GGA-PBEsol run on wurtzite Al₀.₇₅Sc₀.₂₅N alloyed with Mg and Hf at 2.08% and 2.08% of the cation sites, respectively, zero stress, one Al₃₄Sc₁₂HfMgN₄₈ special quasirandom structure (SQS) (remark: the same calculation in r2SCAN+rVV10 missed its lab check) finished: ε∞ (E ⊥ c) = 5.27, high-frequency relative permittivity ε∞ along c = 5.55
ωB97M-V/SMD//B3LYP-D4 run on first intermediate in the aqueous cleavage of the Si-Si bond of SiH2(OH)-SiH2BH3⁻ (a cluster model of boron-doped silicon) by OH⁻, 3 further explicit waters, etchant at 1 mol/L, associative path; at this point: adduct (remark: continuum solvation is poor at so high a charge) finished: WBI of the Si–Si bond to the leaving group = 0.95, IAO partial charge of the central Si = 0.83 e, intrinsic atomic orbital (IAO) charge of the departing silicon = 0.25 e
PBEsol on r²SCAN+rVV10 geometries run on a shorted capacitor of polar (Pca21) Hf0.5Zr0.5O2 (001) between W(110) electrodes, 8 cation planes thick, ordered alloy, bcc W strained to fit the film, abrupt single-domain model, polarization counted from cubic fluorite, with 1/6 O added for each outermost cation at its top interface, polarized toward the top interface (remark: not checked against measurements) finished: ΔΦBn (top interface, vs. stoichiometric interface) = -0.01 eV
r²SCAN run on P42/nmc tetragonal ZrO₂ containing 6.25% cerium on the metal sites, in-plane lattice fixed to the polar phase's (111) plane at +1% biaxial strain, most stable orientation of this phase, one Zr₃₀Ce₂O₆₄ special quasirandom structure (remark: not checked against measurements) finished: shortest lattice parameter of the pseudocubic cell = 5.130 Å, intermediate pseudocubic lattice parameter = 5.134 Å, long-axis lattice parameter of the pseudocubic cell = 5.269 Å
r²SCAN+rVV10 run on tetragonal (P42/nmc) Hf0.5Zr0.5O2 with La on 6.25% of the cation sites, Y on 6.25% of the cation sites and compensating vacancies on 3.12% of the O sites, stress-free, one quasi-random Hf14Zr14La2Y2O62 cell finished: volume per cation = 34.00 Å3
binary-encounter-Bethe (BEB) theory on Hartree-Fock orbitals with an ωB97M-V threshold run on gaseous Sb(OMe), name: methoxoantimony (remark: not checked against measurements) finished: total electron impact ionisation cross-section at 8 eV = 0.0207 Å², total electron impact ionisation cross-section at 10 eV = 0.542 Å², total electron impact ionisation cross-section at 12 eV = 1.16 Å², total electron impact ionisation cross-section at 15 eV = 2.28 Å², total electron impact ionisation cross-section at 20 eV = 4.13 Å², total electron impact ionisation cross-section at 30 eV = 6.72 Å²
r²SCAN with semicore states run on a-InGaZnO (In:Ga:Zn = 5:1:3), O atom (bonded to 3 In and 1 Zn at 2.00 to 2.19 Å), pristine structure from quench run 1 (remark: such values missed their lab check; a learned potential made the glass) finished: ¹⁷O quadrupole coupling constant (C_Q) = -0.90 MHz
RPBE//rev-vdW-DF2 run on dissociation of adsorbed SiF₂CH₃ into adsorbed SiFCH₃ and F on Mo(110) (remark: not checked against measurements) finished: reaction energy E_rxn, non-interacting separate adsorbates = 0.33 eV
ωB97M-V/SMD//B3LYP-D4 with 12 explicit outer waters run on aqueous [Co(C4H4O5)(H2O)3], octahedral, quartet, ligand bound by 1 alcohol OH and 2 carboxyl O, protonated at coordinated alcohol O; ligand, in any protonation state: L-malate finished: total IAO charge on the outer water molecules = 0.06 e
CCSD(T)//ωB97X-D3(BJ) run on gas-phase dissociation W(OMe) → W + OCH3 (remark: not checked against measurements; includes a large, rough spin-orbit shift; a ground state's spin is unsure) finished: BDE(0 K) = 4.05 eV
PBE0-D3(BJ) run on gaseous LaCp2Me finished: dipole moment = 3.39 D, energy of the highest-lying occupied molecular orbital = -5.73 eV, calculated ε_LUMO − ε_HOMO = 4.42 eV, zero-point correction = 524.5 kJ/mol, standard molar entropy at 298 K = 488 J/(mol K), harmonic frequency of the strongest IR band = 786 1/cm
LAK on r²SCAN geometries run on InAs:Sn (F-43m, [Sn] = 1.1×10²¹ cm⁻³, 6.25% of the In sublattice), regular array of uncharged dopant atoms, r2SCAN+rVV10-optimized cell of the undoped host, spin-orbit effects omitted (remark: not checked against measurements; the sampled k-points may miss some valleys) finished: Fermi level relative to the conduction band minimum of the undoped host at the same electron concentration with a jellium background = 1.318 eV
HSE06 on r²SCAN geometries run on indium gallium oxide (amorphous, 3 In per 1 Ga), O atom (bonded to 3 In; 3.70 Å from the defect) at an O vacancy (charge 0; the missing O was bonded to 1 In and 2 Ga; nearest metals Ga at 2.0 Å, In at 2.0 Å, Ga at 2.7 Å, Ga at 3.2 Å and In at 3.5 Å) (remark: such values missed their lab check; a learned potential made the glass) finished: ¹⁷O quadrupole coupling constant (C_Q) = 6.12 MHz
HSE run on a C dangling bond (backed by three C, a C on a Si site of the top layer) near the interface of SiO2 on the polar faces of 4H-SiC (model 4), 0.9 Å into the 4H-SiC from interface 1, the Si face, (0001), of 4H-SiC against SiO2, total charge +1, reaction: C-H + H on an anion → bare C + H2 (remark: one path at one site in one model; the reactants have a lower arrangement; this method missed its lab check) finished: energy of the initial state relative to the neutral dangling bond alone, H2 in the gas and a hole at the valence edge of 4H-SiC = -2.40 eV
transition-state theory on optB88-vdW//r²SCAN+rVV10 run on Si(100) (2×1) reconstructed surface with every dimer atom capped by one H, reaction SiH4 → SiH3* + H* (opening one of the surface's Si-Si bonds), cell footprint 1.18 nm², gas pressure set to 10 Pa (remark: r2SCAN+rVV10 missed its lab check on sticking probabilities) finished: log10 of the site-normalized net reaction rate in s⁻¹ at 150 °C, with competing channels neglected = -21.8, log10 of the site-normalized net reaction rate in s⁻¹ at 250 °C, with competing channels neglected = -17.1, log10 of the site-normalized net reaction rate in s⁻¹ at 350 °C, with competing channels neglected = -13.9, log10 of the site-normalized net reaction rate in s⁻¹ at 450 °C, with competing channels neglected = -11.6
r²SCAN+rVV10//rev-vdW-DF2 run on elementary step Al(C₂H₅)Cl₂* → Al(C₂H₅)Cl* + Cl* at the Al/Co-terminated (110) surface of CoAl (remark: this method puts whole depositions too far uphill; the slab's lower magnetic state isn't used) finished: reaction energy E_rxn, non-interacting separate adsorbates = -0.66 eV
harmonic transition-state theory on optB88-vdW//rev-vdW-DF2 run on reaction Ru(dmbd)* → Ru(CH3C(CH)C(CH2)CH3)* + H* on Ru(0001), dmbd: 2,3-dimethylbutadiene (remark: the same calculation in rev-vdW-DF2 missed its lab check on barriers) finished: log10(kf/s⁻¹) at 200 °C = 7.8, log10(kf/s⁻¹) at 300 °C = 8.5, log10(kf/s⁻¹) at 400 °C = 9.0, log10 kb (s⁻¹ per site, unit coverages) at 300 °C = 7.9
a collision-limit estimate on ωB97M(2)//PBE0-D3(BJ) run on gas-phase reaction MoOBr3 → MoOBr2 + Br (remark: not checked against measurements) finished: upper bound on log10(k∞/s⁻¹) at 200 °C = -13.4, upper bound on log10(k∞/s⁻¹) at 300 °C = -8.2, upper bound on log10(k∞/s⁻¹) at 400 °C = -4.5
r²SCAN with HSE06 band edges run on HfO2 (Pca21), interstitial Cr (remark: a lower state may be missing; a further charge may be stable) finished: lower end of the stable charge-state range = 0.00 e
RPBE//rev-vdW-DF2 run on the reaction cyclo[C(CH2CH3)(Si)CHCHCHCH]* → (EtCp)* + Si* on Ru/Si-terminated CsCl-type RuSi(110) (remark: not checked against measurements) finished: reaction energy E_rxn, non-interacting separate adsorbates = 0.29 eV
HSE06-D3(BJ)//r²SCAN+rVV10 run on bare wurtzite ZnO(10-10), reaction ZnCl2(py)* + 2 H* (on O) → Zn vacancy holding 2 H + ZnCl2(py)(g) (py = pyridine) at a top Zn atom (originally bonded to 3 O), 1.34 nm² cell (remark: not checked against measurements; a state may be metastable) finished: energy change on desorption of the etch product = 3.27 eV
r²SCAN run on Si at the Σ7 symmetric tilt GB with (321) boundary plane and [1̄11] rotation axis in fcc Ir, interstitial site of lowest energy, 1 impurity atom per 0.83 nm² (remark: this method missed its lab check) finished: energy change on moving the solute from a substitutional site in bulk Ir to the segregation site = -0.69 eV
HSE06 on r²SCAN+rVV10 geometries run on a free-standing (0001) film of 5 cation layers cut from wurtzite (P63mc) AlN, bare, faces named by its polarization as cut (remark: not checked against measurements; the film left that phase as it relaxed, and what it became depends on the search) finished: slab energy in excess of the bulk crystal divided by the total area of both surfaces = 2.619 J/m2, total energy minus that of bulk wurtzite (B4, P63mc) = 544.7 meV per cation, vacuum-level shift on going from the negatively to the positively polarised face = -0.05 eV
r²SCAN run on Cu (Fm3̄m, No. 225), (111) cleavage through a layer of substitutional Fe on Cu sites, 1 Fe per 4 primitive in-plane unit cells (planar density 4.52 × 10¹⁴ cm⁻²), electrically neutral cell, fracture plane between layers initially 2.06 Å apart finished: cleavage stress σ at an opening of 0.25 Å (unrelaxed) = 18.4 GPa, cleavage stress σ at an opening of 0.45 Å (unrelaxed) = 22.3 GPa, cleavage stress σ at an opening of 0.51 Å (unrelaxed) = 22.4 GPa, cleavage stress σ at an opening of 0.65 Å (unrelaxed) = 21.7 GPa, cleavage stress σ at an opening of 0.9 Å (unrelaxed) = 18.3 GPa, cleavage stress σ at an opening of 1.4 Å (unrelaxed) = 11.0 GPa
a collision-limit estimate on CCSD(T)//PBE0-D3(BJ) run on gas-phase reaction GaMe2(hfac) → GaMe2 + hfac, hfac: hexafluoroacetylacetonato (remark: not checked against measurements) finished: upper bound on log10(k∞/s⁻¹) at 200 °C = -32.1, upper bound on log10(k∞/s⁻¹) at 300 °C = -22.9, upper bound on log10(k∞/s⁻¹) at 400 °C = -16.4
r²SCAN run on ordered Hf₀.₅Zr₀.₅O₂ (Pc, No. 7), complex of a native O interstitial and W replacing Hf, polar orthorhombic, layer-by-layer Hf/Zr ordering on (001), defect charge +2, O site (nearest neighbors: 2 Zr at 2.04–2.16 Å, 1 Hf at 2.13 Å) (remark: such values missed their lab check) finished: initial-state O 1s core-level binding energy shift relative to the pristine crystal for an atom 3.1 Å from the defect center = 1.30 eV, initial-state O 1s core-level binding energy shift relative to the pristine crystal for an atom 3.2 Å from the defect center = 0.37 eV, initial-state O 1s core-level binding-energy shift relative to the perfect crystal (single atom 3.3 Å from the defect center, lower value of the 2 inequivalent sites at that distance) = 0.26 eV, initial-state ΔEB(O 1s) w.r.t. perfect crystal (one atom at r = 3.3 Å from defect center, higher-valued of 2 site types at this r) = 0.95 eV, initial-state O 1s core-level shift (CLS) in binding energy vs. pristine bulk, mean over 2 atoms 3.8 Å from the defect centre = 0.15 eV
HSE06 + Boltzmann transport with a constant relaxation time run on Hg3NbF6 (P-31m), r2SCAN structure (remark: the same calculation in r2SCAN missed its lab check on Hall coefficients for a constant mean free path; without dispersion, so weakly bound layers or chains may lie too far apart; the mean Hall coefficient's sign depends on the scattering that is assumed; may not be converged; so anisotropic that a polycrystal's value can lie far from the mean; numerically unsure, as it hardly conducts in one direction) finished: low-field Hall coefficient R0 for H ∥ a at T = 295 K = 7.12 ×10⁻¹⁰ m³/C, weak-field ordinary Hall constant at 295 K for a c-axis field (positive if hole-like) = -2.08 ×10⁻¹⁰ m³/C, 295 K ordinary Hall coeff. (low field, avg. over directions, − for electrons, + for holes) = 4.05 ×10⁻¹⁰ m³/C
rev-vdW-DF2 run on the reaction CH3F* → CH3* + F* on W(110) (remark: this method missed its lab check) finished: forward barrier Ea,fwd, referenced to the adsorbed reactant = 0.78 eV, Ea,app (from the gas-phase reactant) = 0.44 eV
ωB97M-V//ωB97X-D3(BJ) run on reaction SiHBrI(g) + e⁻ → SiBrI⁻(g) + H(g) (remark: not checked against measurements) finished: thermochemical onset at 0 K = 0.41 eV
r²SCAN run on WSi₂ (I4/mmm, No. 139), C11b crystal, compressed along [110], cell otherwise free to relax finished: lowest normal-mode frequency of a small supercell at 10% compression strain (center-of-mass translations omitted, negative for an unstable mode) = 3.53 THz, lowest normal-mode frequency of a small supercell at 14% compression strain (center-of-mass translations omitted, negative for an unstable mode) = 0.51 THz
GGA-PBEsol run on Nb, migration of the Ge_Nb–v_Nb pair, path: the lowest for long-range travel (remark: an unconfirmed saddle) finished: migration energy barrier = 0.60 eV
RPBE//rev-vdW-DF2 run on fragmentation of adsorbed SiCl₂N(CH₃)₂ into N(CH₃)₂ and SiCl₂ adspecies on Si-terminated TiSi₂(111), Strukturbericht C54 (remark: not checked against measurements) finished: reaction energy E_rxn, non-interacting separate adsorbates = 0.41 eV